Computed values

According to transition-state theory on rev-vdW-DF2//r2SCAN+rVV10, the reaction O-H* + Mo(PhEt)2 → O-Mo(PhEt)(PhEt·H)* (Mo(PhEt)2 = bis(ethylbenzene)molybdenum) at a full inhibitor layer of butylphosphonic acid (bound by BuPO3H2 + OH* → PC4H10O3* + H2O; 3.4 per nm²), less one molecule per cell, on amorphous SiO2 with 4.1 OH per nm² (1.45 nm² cell, gas at 10 Pa) (remark: not checked against measurements; a spectator ligand has slipped on or left its metal; an unconfirmed saddle; one patch of a glass that a learned potential made; the slab has a lower form; with estimated vibrations) has a log10(r$_{net}$ / s⁻¹) per site at 150 °C, competing reactions neglected of -29.0, a log10(r$_{net}$ / s⁻¹) per site at 250 °C, competing reactions neglected of -23.8 and a log10(r$_{net}$ / s⁻¹) per site at 350 °C, competing reactions neglected of -20.3.